First-principles data

Task: estimate the r2SCAN result for CoCu8 (001) [I4/mmm] (5.3 Å thick).
Answer: work function Φ 4.65 eV

Task: estimate the r2SCAN result for PdNi (11-20) [P3m1] (5.3 Å thick).
Answer: work function Φ 4.69 eV

Q: What does r2SCAN give for Co2NiAg (100) [I4/mmm] (5.4 Å thick)?
A: The work function Φ is 4.51 eV.

Q: What does HSE06 give for RhCoPt2 (11-20) [R-3m] (6.7 Å thick) (remark: doubtful)?
A: The work function Φ is 4.73 eV.